DFT results

When monoclinic Sr₄MgZnSbAs₃ (Cm) is calculated with HSE06, the E_mix (ref. Sr₄MgZnSb₄ and Sr₄MgZnAs₄, both Cm) is 7.929 meV atom⁻¹.